Calculated properties

Calculations on a (110)-oriented surface of XA-type Fe2CoSi (film thickness 3.9 Å) with PBEsol+DMFT yield a calculated VBM–CBM gap of 0.00 eV.
Calculations on a (010)-oriented surface of Sc2Ru3Al [Cmmm] (film thickness 19.7 Å) with PBEsol yield a calculated VBM–CBM gap of 0.00 eV.